When the gas-phase oxidative addition NiCl2 + SiH4 → NiH(SiH3)Cl2 is calculated with ωB97X-D3(BJ) (remark: spin-contaminated; a species has a lower, rearranged form; a species is a high-lying singlet, not what would really form), the reaction entropy ΔSr (298 K, 1 bar) is -108.3 J/(mol K) and the ΔZPVE from reactants to products is -4.6 kJ/mol.
When the gas-phase reaction ScCp2(NEt2) → ScCp2 + NEt2 is calculated with r²SCAN-D4//PBE0-D3(BJ) (remark: not checked against measurements), the bond dissociation enthalpy at 298 K is 291.0 kJ/mol.
When the HBr/MgO(100) adsorption system with a bare substrate (coverage 0.71 per nm², reacted: split into Br (on Mg) and H (on O), 1 Br-H bond opened) is calculated with r²SCAN+rVV10 (remark: not checked against measurements; other products may be lower), the energy change on reactive adsorption of the gas-phase molecule (negative if exothermic) is -1.51 eV.
When conversion of the ring species cyclo[C(CH2CH3)CH2CH2CH2CH2]* to cyclo[C(CH2CH3)CH2CH2CH2CH]* with release of H* onto Ru(10-15) is calculated with harmonic transition-state theory on optB88-vdW//rev-vdW-DF2 (remark: the same calculation in rev-vdW-DF2 missed its lab check on barriers), the log10 of the rate constant of the forward reaction in s⁻¹ at 200 °C is 13.0, the log10 of the rate constant of the forward reaction in s⁻¹ at 300 °C is 13.1, the log10 of the rate constant of the forward reaction in s⁻¹ at 400 °C is 13.1 and the log₁₀(k_−1/s⁻¹), reverse step, per site with θ = 1 for each reacting adsorbate, T = 300 °C is 6.2.
When the reaction MoCl* + H* → Mo* + HCl* on Mo/N-terminated β-Mo2N(001) is calculated with harmonic transition-state theory on r²SCAN+rVV10//rev-vdW-DF2 (remark: the same calculation in rev-vdW-DF2 missed its lab check on barriers), the log10 of the site-normalized forward rate constant in s⁻¹ at unit coverages, 200 °C is -18.4, the log10 of the site-normalized forward rate constant in s⁻¹ at unit coverages, 300 °C is -12.9, the log10 of the site-normalized forward rate constant in s⁻¹ at unit coverages, 400 °C is -9.1 and the log₁₀(k_−1/s⁻¹), reverse step, per site with θ = 1 for each reacting adsorbate, T = 300 °C is 9.4.
When a Ga atom (bonded to 4 O; 3.09 Å from the defect) at interstitial H (charge -1; as H on metal; nearest metals Zn at 1.7 Å, Ga at 1.7 Å, Ga at 3.1 Å, In at 3.4 Å and In at 3.4 Å) in amorphous InGaZnO4 (a-InGaZnO4) is calculated with LAK on r²SCAN geometries (remark: such values missed their lab check; a learned potential made the glass; usually not the lowest form at this charge; includes a lasting rearrangement of the glass), the ⁷¹Ga quadrupole coupling constant (C_Q) is -15.6 MHz.
When interstitial hydrogen complexed with nitrogen at a substitutional site in diamond (carbon) (charge +1, spin 1/2, about C3v symmetry, nucleus: C with 4 C at 1.48 to 1.55 Å, 1.48 Å from the atom with the most spin, mean of 3 alike) is calculated with r²SCAN on HSE06 geometries (remark: in a test radical the isotropic part was over 25% off the all-electron value), the ¹³C Fermi contact term a is -17.8 MHz and the axial component b of the carbon-13 hyperfine tensor (A∥ = a + 2b) is 2.33 MHz.
We ran HSE06 (partly with r²SCAN force constants) + T-matrix and Boltzmann transport on a phosphorus dopant on an oxygen site in wurtzite beryllium oxide [P63mc] (charge state -1, free-carrier scattering neglected, defect concentration 1 × 10²⁰ cm⁻³, directionally averaged) (remark: the same calculation in r2SCAN missed its lab check on dopants that give free carriers; the defect's scattering is probably a little low; the change in the bonds probably reaches beyond the atoms calculated) and found that its reduction in lattice thermal conductivity at 300 K is 52 % and its increase in thermal resistivity at 300 K is 2.8 m K/kW.
We ran ωB97M-V/SMD//B3LYP-D4 on the aqueous cleavage of the Ge-N bond of Ge(OH)3-NHGe(OH)3 (a cluster model of the oxidised surface of a nitride of Ge) by water (3 further explicit waters, in pure water, associative path) (remark: this method missed its lab check) and found that its Gibbs free energy of the reactant complex relative to the separated reactants at 25 °C is 7.9 kJ/mol, its G(TS1) − G(separated reactants) for Ge–O formation at 25 °C is 62.9 kJ/mol, its Gibbs free energy of the first intermediate (adduct) relative to the separated reactants at 25 °C is 51.0 kJ/mol, its ΔG(separated reactants → TS2) at 25 °C with 2 H transfers in TS2 is 58.3 kJ/mol, its ΔG of the second intermediate vs. separated reactants (adduct, 25 °C) is 1.6 kJ/mol and its relative Gibbs energy of TS3 (Ge-N scission, 25 °C, separated reactants = 0) is 16.4 kJ/mol.
We ran r²SCAN + T-matrix on interstitial B in wurtzite AlN [P63mc] (charge +3) (remark: not checked against measurements; the defect's scattering is probably a little low; a weak resonance can come from the cell's size) and found that its resonance frequency for phonon scattering is 5.3 THz.
When SiF2 adsorbed on Ir(111)-(2×2)-O with 0.25 ML O in fcc hollows (coverage 0.98 × 10¹⁴ cm⁻², molecular state) is calculated with rev-vdW-DF2 (remark: a bond of the surface opens), the shortest interfacial Si-Ir bond, adsorbate Si to substrate Ir is 2.37 Å.
When scission of chemisorbed SiF2 into adsorbed SiF and adsorbed F on CsCl-type RuSi(110) with Ru/Si termination is calculated with RPBE//rev-vdW-DF2 (remark: not checked against measurements), the ΔE_rxn (species adsorbed separately) is 0.76 eV.